## Hf2ZrN4 (130) (space group Cmcm), top layer N, then Zr
r2SCAN meta-GGA results
calculated gap at face: 0.05 eV

## K3BAs2 (11-1) (space group C2/c), top layer K, then As
r2SCAN+rVV10 results
calculated gap at face: 1.82 eV

## Sc4O4S3 (100) (space group Amm2), top layer half a plane of ScO, then S
r2SCAN meta-GGA results
calculated gap at face: 1.41 eV

## ReO3-type FeF3 (111) (space group Pm-3m), top layer half a plane of F, then Fe
r2SCAN+U results
calculated gap at face: 2.52 eV